compound  symmetry  system  theory  remark  result
YSc5N6  P-3m1  O substituting for N (site 3 of 3), 4.17% O  DFT (LDA)  doubtful  average DOS within approximately ±0.4 eV of the Fermi level 0.057 states/eV per atom
tetragonal Nb2RuPt (1 1 0) surface  #123  thickness t = 6.0 Å  DFT (LDA)  -  average DOS within approximately ±0.2 eV of the Fermi level 1.065 states/eV per atom